## the reaction Ir(CH2CHCH2)* → Ir(CH2CHCH)* + H* on Ir(211)
RPBE//rev-vdW-DF2 results
forward activation barrier from the adsorbed reactant: 0.68 eV

## GaAs (space group F-43m), Ge on As's site at the antiphase boundary on (110), after sliding sideways from the ideal structure, charge -1
PBEsol on rescaled r²SCAN geometries (VASP) results
remark: not checked against measurements
E_seg at the site nearest the fault plane, negative for binding: -0.308 eV

## reactant complex of the gas-phase reaction Hf(N(CH3)2)3Cp + Si(NH2)4 → Hf(NHSi(NH2)3)(N(CH3)2)2Cp + HN(CH3)2, singlet; second reactant: a molecular model of an amino group; surface modeled: silicon nitride
ωB97X-D3(BJ) results
r_H–N (bond formed during the reaction): 2.66 Å
hydrogen-nitrogen bond order from Mayer analysis for the bond that the reaction forms: 0.00

## reaction NH₃* + I* → NH₂* + HI* on Si-terminated TaSi₂(101̄2)
optB88-vdW//rev-vdW-DF2 results
remark: the same calculation in rev-vdW-DF2 missed its lab check; the surface itself rearranges
transition-state energy relative to the separately adsorbed reactants: 1.59 eV